Computed values

When BaYPdS3 (Cmcm) is calculated with r2SCAN, the interband ε2 (0.5 eV) is 11, the interband ε2 (0.75 eV) is 10, the interband ε2 (1 eV) is 1.3, the interband ε2 (1.25 eV) is 1.3, the interband ε2 (1.5 eV) is 1.7 and the interband ε2 (2 eV) is 1.3.
We ran HSE06 on RbLiTcCl6 (P-31c) and found that its calculated band gap is 3.31 eV.
When BaMn(AsO4)2 (C2/m) is calculated with r2SCAN+U shifted to the HSE06 gap, the onset of direct absorption at 1 per μm is 4.05 eV, the calculated onset above band gap is 0.48 eV, the onset of direct absorption at 10 per μm is 4.16 eV, the direct absorption at 589 nm is 0.00 per μm and the efficiency of an ideal solar cell 0.5 μm thick by direct absorption is 0.3 %.
When Mg2Au4Sn (C2/m) is calculated with r2SCAN, the states at Fermi level with spin-orbit coupling is 0.27 per eV per atom.
When ordered Cs1.5Rb0.5AuP (Pm) is calculated with r2SCAN+rVV10, the elastic constant (C46) is 5.5 GPa.
We ran r2SCAN+U on CoPdPt2O6 (Cmmm) and found that its hole mass (along c) is 0.51 m_e, its hole mass (along b) is 13 m_e and its hole mass (along a) is 20 m_e.
When K2CrF6 (P63mc) is calculated with r2SCAN+U, the calculated least direct gap is 1.27 eV.
When CsIn3Br8 (P-3m1) is calculated with r2SCAN+rVV10, the energy above hull is 106 meV/atom, the cohesive energy is 2.78 eV/atom and the density is 3.29 g/cm³.